First-principles data

Ag-Au-Pd-In compound AgAuPd2In8 (No. 89)
functional: r²SCAN
remark: doubtful
near-Fermi-level density of states (DOS, window half-width ≈ 0.4 eV): 0.356 states/eV per atom